We ran r²SCAN on Zr4Au4AlGa3 (space group P-43m) and found that its E<sub>f</sub> is -0.66 eV per atom.

When MoCoNi<sub>2</sub> (space group Cmcm) is calculated with MACE-MPA-0 (machine-learned potential), the E<sub>f</sub> is -0.06 eV per atom.

When Fr<sub>3</sub>Cu<sub>2</sub>AgSb<sub>2</sub> (space group C2/m) is calculated with r2SCAN+SOC, the E<sub>f</sub> is -0.29 eV per atom.

We ran MACE-MPA-0 (machine-learned potential) on CaBiO3 (space group R-3) and found that its E<sub>f</sub> is -1.98 eV per atom.

When Pd<sub>7</sub>SnP<sub>2</sub> (space group Fmmm) is calculated with r²SCAN, the E<sub>f</sub> is -0.53 eV per atom.

We ran PET-OMat-S (machine-learned potential) on NbNi<sub>2</sub>Al (space group P6<sub>3</sub>/mmc) and found that its E<sub>f</sub> is -0.46 eV per atom.

When ordered W<sub>0.5</sub>Mo<sub>0.5</sub>Ge (space group P-6m2) is calculated with optB88-vdW (remark: doubtful: it includes the strain energy of another functional's geometry), the E<sub>f</sub> is 0.23 eV per atom.

When HfSn<sub>2</sub>S<sub>2</sub>Te<sub>4</sub> (space group Cm) is calculated with rev-vdW-DF2, the E<sub>f</sub> is -0.52 eV per atom.

When Cs2NbCl4Br2 (space group I4/mmm) is calculated with PET-OMat-S (machine-learned potential), the E<sub>f</sub> is -1.74 eV per atom.

We ran HSE06 on FeRh<sub>3</sub>Al<sub>2</sub> (space group P4/mmm) (remark: doubtful: it includes the strain energy of another functional's geometry) and found that its E<sub>f</sub> is -1.09 eV per atom.

We ran HSE06 on AgGaO<sub>2</sub> (space group I-42d) and found that its E<sub>f</sub> is -1.28 eV per atom.

When sanguite (KCuCl<sub>3</sub>) is calculated with r²SCAN (remark: not the ground state; doubtful: it includes the strain energy of another functional's geometry), the E<sub>f</sub> is -1.35 eV per atom. When KCuCl3 (P21/c) is measured, the formation enthalpy is -667 kJ/mol (single crystal, 298.15 K).

We ran vdW-DF3-opt2 on V<sub>4</sub>Pt<sub>5</sub>Au (space group P4/mmm) (remark: doubtful: it includes the strain energy of another functional's geometry) and found that its E<sub>f</sub> is -0.49 eV per atom.

We ran PBEsol on CaHgI₂ (space group R3̄m, no. 166) (remark: doubtful: it relaxed to a cell whose proportions differ from the given one's by over 8%) and found that its E<sub>f</sub> is -1.28 eV per atom.

When BaMg<sub>2</sub>Ag<sub>2</sub>Ga<sub>2</sub> (space group R-3m) is calculated with optB88-vdW (remark: doubtful: it includes the strain energy of another functional's geometry), the E<sub>f</sub> is -0.28 eV per atom.

We ran PBEsol on Tl<sub>2</sub>MnBrCl<sub>5</sub> (space group I4mm) and found that its E<sub>f</sub> is -0.98 eV per atom.

When V4W3Mn (space group P4/mmm) is calculated with HSE06 (remark: doubtful: it includes the strain energy of another functional's geometry), the E<sub>f</sub> is 0.08 eV per atom.

We ran r2SCAN+D3(BJ) on ordered AuAl<sub>0.5</sub>Ga<sub>0.5</sub>GeSe<sub>4</sub> (space group C2) (remark: doubtful: it includes the strain energy of another functional's geometry) and found that its E<sub>f</sub> is -0.41 eV per atom.

We ran r²SCAN on ordered Zn<sub>0.5</sub>Cd<sub>2.5</sub>BPO<sub>7</sub> (space group P1) and found that its E<sub>f</sub> is -2.03 eV per atom.

We ran optB86b-vdW on YbZnSn (space group P6<sub>3</sub>mc) (remark: doubtful: it includes the strain energy of another functional's geometry) and found that its E<sub>f</sub> is -0.65 eV per atom.

When Sr3PdAl3Ge2 (space group P-62m) is calculated with r²SCAN, the E<sub>f</sub> is -0.57 eV per atom.

We ran r2SCAN+rVV10+SOC on ordered Mg<sub>0.5</sub>Zn<sub>0.5</sub>Pb<sub>3</sub>S<sub>3</sub>Se (space group Imm2) (remark: doubtful: it includes the strain energy of another functional's geometry) and found that its E<sub>f</sub> is -0.67 eV per atom.

When cubic Rb3Bi (space group Fm-3m) is calculated with r2SCAN+SOC (remark: doubtful: it includes the strain energy of another functional's geometry), the E<sub>f</sub> is -0.45 eV per atom.

We ran AM05 on Ga3Al3B2P8 (space group R3m) (remark: doubtful: it includes the strain energy of another functional's geometry) and found that its E<sub>f</sub> is -0.28 eV per atom.